Calculated properties

| Compound | Symmetry | Case | experiment | Functional | Remark | Result |
|---|---|---|---|---|---|---|
| Si: silicon with 2 Si added, in charge state +2, structure 26f01f | - | - | - | Our DFT code (PBEsol) | - | total energy change from the initial state -0.51 eV |
| Ca₂Ru₂Al | Immm, No. 71 | - | - | DFT (r2SCAN) | - | total magnetic moment per atom 0.0 μ_B/atom |
| KLaSnH | Cmcm, No. 63 | - | - | DFT (r2SCAN) | - | crystal density 4.16 g/cm³; decomposition energy (negative if stable) 103 meV atom⁻¹; cohesive energy 3.11 eV/atom; total DOS at the Fermi energy 0.38 per eV per atom |
| TiN on 1.8 nm HfO2 and 0.7 nm SiO2, cap plane with 1 Zr, oxygen plane with 3 vacant, contact plane with 4 vacant | - | - | - | Our DFT code (PBE) | - | Vth -0.232 V; log₁₀(J_gate) -1.65 A/cm²; effective work function φ_eff 3.97 eV; work of separation 9.23 J m-2 |
| Li₂SiO₃ | C222₁, No. 20 | - | - | DFT (r2SCAN) | - | total magnetic moment per atom 0.0 μ_B/atom |
| WGa₄(2 1 1) | Im3̄m, No. 229 | - | - | DFT (r2SCAN) | - | surface energy per unit area 1.7 J m-2 |
| solid solution of 20 mol% InP in GaP, Mg-doped at a level of 10^17.6 cm⁻³, grown under hydrogen (10^−1 bar, 720 °C, anion share 1) and thermally annealed at 550 °C | - | - | - | VASP (PBEsol) | in holes, at the solubility limit | log₁₀(doping limit/cm⁻³) 17.09 |
| Al₂As₂O₇ | Cm, No. 8 | nonmagnetic calculation | - | DFT (r2SCAN) | - | crystal density 4.37 g/cm³; cohesive energy 5.01 eV/atom |
| AlB2-type NbB₂ | P6/mmm, No. 191 | - | density 6.98 g/cm³ (hexagonal), cohesive energy 480.3 kcal/mol (derived from the formation enthalpy) | DFT (r2SCAN) | - | crystal density 6.87 g/cm³; cohesive energy 7.03 eV/atom; total DOS at the Fermi energy 0.33 per eV per atom |
| arsenic-doped ZnTe with a dopant concentration of 10^20.47 cm⁻³, annealed at 450 °C after growth at 1000 °C, an anion share of 0.22 and a hydrogen partial pressure of 10^0 bar | - | - | - | HSE (33% exact exchange) defect and phase energies in mass action | - | log10 of the solubility limit in cm⁻³ 19.82; supersaturation (μ − μ_sat) 0.245 eV |
| Rb₂CaMgCl₆ | I4/m, No. 87 | - | - | r²SCAN+rVV10 | - | stabilisation energy of the self-trapped hole relative to the delocalised hole 0.85 eV; separation between the STH level and the top of the valence band 2.57 eV |
| Ga2Hf5N6 | R-3m | - | - | DFT (r2SCAN) | - | total magnetic moment per atom 0.0 μ_B/atom |
| Rb₃ZnH₅ | I4/mcm, No. 140 | - | - | DFT (r2SCAN) | - | ΔHf -0.3 eV/atom |
| Ca2Cd2ZnO5 | R-3m | - | - | DFT (r2SCAN) | - | volume 13 Å3/atom |
| (HF)(HBr)₃(H₂O) model | - | - | - | counterpoise-corrected MP2/CBS with CCSD(T) correction for pairs | - | nonadditive fraction of the interaction energy 34.1 % |
| Pt2Ag3Au4 | C2/m | - | - | r²SCAN+rVV10 | - | crystal density 16.75 g/cm³; decomposition energy (negative if stable) 31 meV atom⁻¹; cohesive energy 4.15 eV/atom; total DOS at the Fermi energy 0.34 per eV per atom |